DFT results

C₃≡Si• centre near the nitrided SiO₂/4H-SiC interfaces on the polar faces, 0.7 Å into the 4H-SiC from interface 1, the Si face, (0001), of 4H-SiC against nitrided SiO2, total charge 0, reaction: Si-H + HCl → Si-Cl + H2 by r2SCAN (remark: one path at one site in one model; the products have a lower arrangement; not checked against measurements) → energy of the reaction end point, taking the isolated charge-neutral passivated site plus HCl(g) as zero 1.29 eV